When a two-dimensional structure of GeSb2Te4 (space group R3m, no. 160) (1L) is calculated with optB88-vdW (remark: doubtful), the ionization potential is 4.8 eV.
We ran DFT (PBEsol) on the (001) surface of rock-salt AgCl (space group Fm-3m) (5.5 Å film) and found that its ionization potential is 5.8 eV. Measurements on AgCl (Fm-3m) find an ionisation energy of 7.55 eV (UPS).